Crystal, Space group, Case, Theory, Remark, Result
GaAlIn2O6, #146, -, DFT (PBE), -, computed smallest direct gap 1.972 eV
HfO2, Pca21, +2.4% biaxial strain in the (010) plane, WC, doubtful, mean electron mass 1.32 electron masses